First-principles data

According to DFT-PBEsol, Sc2In2S (R-3m) has a B0 of 70 GPa. According to MACE-MPA-0 (machine-learned potential), Zr2Ti2CrN5 (I4/mmm) has a B0 of 251 GPa.